Formula  Space group  Functional  Result
P4S16  P-1  r²SCAN+D4  crystal lattice energy 163.6 kJ mol⁻¹
SbHCl2  P21/m, No. 11  r²SCAN+D4  crystal lattice energy 69.0 kJ mol⁻¹; E_latt (no dispersion correction) 44.7 kJ mol⁻¹
arsenic pentachloride  Pmmn, No. 59  r²SCAN+D4  crystal lattice energy 58.0 kJ mol⁻¹
N2S3O  P1, No. 1  r²SCAN+D4  crystal lattice energy 66.8 kJ mol⁻¹; E_latt (no dispersion correction) 32.6 kJ mol⁻¹
diiodine pentoxide  P-1, No. 2  r²SCAN+D4  crystal lattice energy 249.6 kJ mol⁻¹